Within r2SCAN meta-GGA, YIr2P2 (P4/nmm, tetragonal) is found to have a lattice constant a of 4.110 Å, a unit-cell edge length c of 9.521 Å, a crystal density of 11.05 g/cm^3 and a mean nearest-neighbour (NN) spacing of 2.505 Å. PbGe3 (P-4m2) was studied in r2SCAN meta-GGA, where its lowest zone-centre optic mode frequency (negative when imaginary) equals 44.56 cm^-1. Cu3Se2 (Cmcm) was studied in PET-OMat-S (machine-learned potential), where its lowest zone-centre optic mode frequency (negative when imaginary) equals -89.65 cm^-1. ZnNi5 (Cmmm, orthorhombic) (using the MgNi5 cell parameters) was studied in optPBE-vdW, where its magnetic moment equals 0.31 μB/atom. Nb2Co (P-3m1, trigonal) (biaxial ε_∥ = -1%, (0001) plane) was studied in DFT (PBEsol), where its lattice constant a equals 4.354 Å, its unit-cell edge length c equals 5.439 Å, its crystal density equals 9.102 g/cm^3, its mean nearest-neighbour (NN) spacing equals 2.654 Å, its shortest bond length from Nb to its first coordination sphere equals 2.643 Å and its longest center-to-vertex distance in the Nb coordination polyhedron equals 3.157 Å. Within MACE-MPA-0 (machine-learned potential), AgAu3Ga4O8 (R-3m) is found to have a ΔH_f of -1.31 eV/atom. Within PBEsol+DMFT, GdMn2Si2 (I4/mmm, tetragonal) (biaxial ε_∥ = -0.8%, (001) plane) is found to have a maximum long-time d-shell magnetic moment in the paramagnetic phase of 1.814 Bohr magnetons and a largest instantaneous d-electron local moment of 2.539 Bohr magnetons. Within r²SCAN+D3(BJ), COSe (R3m) (at 2 GPa) (remark: doubtful) is found to have an electron effective mass m* of 1.31 mₑ. Within r2SCAN meta-GGA, In2GaAs3 (C2/m, monoclinic) (under an applied pressure of 3 GPa) is found to have an average DOS within approximately ±0.4 eV of the Fermi level of 0.281 states/eV per atom. As measured, Cs2AgBiCl6 (Fm-3m) has a band gap of 2.77 eV (double perovskite). Cs2AgBiCl6 double perovskite (Fm-3m, cubic) was studied in DSH, where its calculated VBM–CBM gap equals 4.05 eV. Within DFT (PBEsol), LiMnIrO6 (P312, trigonal) (remark: doubtful) is found to have a calculated VBM–CBM gap of 0.00 eV. Ru2Co2Cu (I4mm, tetragonal) was studied in PET-OMat-S (machine-learned potential), where its mean atomic volume equals 12.2 Å³/atom. GaAl6BN8 (P3m1, trigonal) (using the InAl6BN8 cell parameters) was studied in HSE06 hybrid DFT, where its calculated lowest direct band-gap energy E_dir equals 4.564 eV and its harmonic mean of the directional hole effective masses equals 0.714 mₑ. Within DFT (PBEsol), Hf2Zr6ON (P4/mmm, tetragonal) (ordered P4/mmm structure with 67% unlike-atom pairs) is found to have a mean atomic volume of 18.1 Å³/atom. Within SevenNet-0 (machine-learned potential), Sb4Al3PAs6 (R3m, rhombohedral) (remark: doubtful: it relaxed to a cell whose proportions differ from the given one's by over 8%) is found to have a mean atomic volume of 28.6 Å³/atom. HfTi2S4Se2 (P-3m1, trigonal) was studied in r²SCAN+D3(BJ), where its median photon energy hν for optical transitions equals 2.041 eV. In3Te4 (R-3m) (+1.5% uniaxial strain along [0001]) was studied in r²SCAN+D3(BJ), where its average Poisson strain equals -0.223 %. Ba2HfSe4 (P21/m, monoclinic) was studied in MACE-MPA-0 (machine-learned potential), where its mean atomic volume equals 34.8 Å³/atom. YSc7N8 (R-3m) was studied in GAM (remark: doubtful: it includes the strain energy of another functional's geometry), where its ΔH_f equals -1.23 eV/atom. La8Sb3As2S3 (C2/m) (+1% uniaxial strain along [001]) was studied in DFT (PBEsol), where its mean atomic volume equals 29.2 Å³/atom. Within HSE06 hybrid DFT, Cu5WSi4 (P4/mmm, tetragonal) is found to have a calculated VBM–CBM gap of 0.00 eV. Within r2SCAN meta-GGA, Sc2TiIn (P4/mmm, tetragonal) is found to have a bulk modulus of 78 GPa. Within HSE06 hybrid DFT, SrSbS4 (P-1, triclinic) ((001)-plane biaxial strain: +3%, cell clamped out of plane) is found to have a calculated VBM–CBM gap of 1.93 eV. Within HSE06+BSE, CsKGe2Sb2 (P3m1) (on the lattice of CsKGe2As2) is found to have a median photon energy hν for optical transitions of 3.144 eV. Fe7Mn (Pmmm, orthorhombic) was studied in DFT (PBEsol), where its ΔH_f equals 0.03 eV/atom. Within PET-OMat-S (machine-learned potential), Sc5AlGaN7 (R3m, rhombohedral) is found to have a mean atomic volume of 10.8 Å³/atom. Fe7Al2 (P-3m1, trigonal) (under an applied pressure of 10 GPa) was studied in DFT (PBEsol), where its lattice constant a equals 3.935 Å, its unit-cell edge length c equals 7.206 Å, its crystal density equals 7.646 g/cm^3, its mean nearest-neighbour (NN) spacing equals 2.358 Å, its longest center-to-vertex distance in the Fe coordination polyhedron equals 2.789 Å and its relative change in volume ΔV/V_0 equals -5.296 %. K6AsBi (P-6m2, hexagonal) was studied in DFT-LDA (remark: doubtful: it includes the strain energy of another functional's geometry), where its ΔH_f equals -0.38 eV/atom. Within PET-OMat-S (machine-learned potential), CoPtAgAl3 (I4/mmm, tetragonal) (remark: without LO-TO splitting) is found to have a highest optical phonon frequency at Γ of 325 cm^-1. Within MEAM (force field), Fe2Mn (C2/m, monoclinic) (+3% strain along the [010] axis, no transverse cell relaxation) is found to have an E_strained − E_unstrained of 5.717 meV per atom and a tension-positive uniaxial stress of 4.985 GPa. NiAs-type MgTe (uniaxial strain ε = -0.5% along [1-100]) was studied in DFT (PBEsol), where its electron effective mass m* equals 0.28 mₑ. NaPb2GaO4 (I-42m, tetragonal) was studied in r2SCAN meta-GGA, where its harmonic mean of the directional hole effective masses equals 0.978 mₑ.